DFT results

Al2SnO5 [Cmcm, orthorhombic] (same cell size and shape as Al2TiO5) was studied in r²SCAN, where its calculated energy band gap equals 4.42 eV.

CsTl2NbSe4 [I-42m, tetragonal] was studied in r²SCAN, where its static dielectric constant κ equals 14.8.

Within HSE06, Sr4Au6GaSi [Fmm2, orthorhombic] is found to have a calculated energy band gap of 0.00 eV.

Within PBEsol, CaLaCoGa [F-43m, cubic] (remark: not the ground state) is found to have a lowest zone-center optical phonon frequency (negative if imaginary) of 61.59 cm⁻¹.

HfZrWC2 [R3m] was studied in SevenNet-0 (machine-learned potential), where its average volume per atom equals 13.9 Å³ per atom.

CuInSn [P63mc, hexagonal] was studied in LDA, where its electronic DOS in a window of about ±0.2 eV centered on the Fermi energy equals 0.414 states/eV per atom.

W2AgRh [Pmm2, orthorhombic] was studied in HSE12, where its calculated energy band gap equals 0.00 eV.

Within B1WC, GeSiO4 [Cmmm, orthorhombic] is found to have a calculated smallest direct gap of 4.918 eV.

MoCo2 [Immm, orthorhombic] (under biaxial strain of +3% in the (001) plane, other dimensions fixed) was studied in PBEsol (remark: without LO-TO splitting), where its highest optical phonon frequency at Γ equals 219 cm⁻¹.

NaCuS [P4/nmm, tetragonal] was studied in PET-OMAD-S (machine-learned potential), where its ΔEf equals -0.65 eV/atom.

Within WC, CaHfPt2Al [I-4m2, tetragonal] is found to have an electronic DOS in a window of about ±0.2 eV centered on the Fermi energy of 0.677 states/eV per atom.

Within r²SCAN, RbLiS [F-43m, cubic] is found to have a lowest zone-center optical phonon frequency (negative if imaginary) of 103.7 cm⁻¹.

CuHg2InTeS3 [P1] was studied in PBEsol, where its ΔEf equals -0.30 eV/atom.

LaYCu2O2Te2 [P4mm, tetragonal] was studied in MACE-MPA-0 (machine-learned potential), where its G_VRH equals 26.58 GPa, its isotropic Young's modulus in the Voigt–Reuss–Hill (VRH) scheme equals 71.14 GPa, its single-crystal elastic constant C11 equals 139.3 GPa, its single-crystal elastic constant C12 equals 45.57 GPa, its single-crystal elastic constant C13 equals 52.49 GPa and its single-crystal elastic constant C33 equals 91.37 GPa.

Y2InO [R-3m, rhombohedral] was studied in LAK, where its average volume per atom equals 21.6 Å³ per atom.

Within r²SCAN, NaYAs2O7 [C2] (+2% uniaxial strain along [100]) is found to have a lowest zone-center optical phonon frequency (negative if imaginary) of -34.89 cm⁻¹, a one-third of the trace of the high-frequency dielectric tensor of 2.889 and a directionally averaged long-wavelength refractive index of 1.700.